Q: What does r2SCAN+rVV10 give for tetrakis(ethylmethylamido)hafnium adsorbed on a full inhibitor layer of ethanol (bound by EtOH → C2H5O* + ½ H2; 4.7 per nm²), less one molecule per cell, on bare Cu(111) (1.48 nm² cell)?
A: The shortest distance from the molecule's H to the surface's Cu is 2.65 Å, the height of the precursor's Hf above the undisturbed layer's top heavy atom is 3.0 Å and the net Bader charge of the adsorbed molecule is -0.02 e.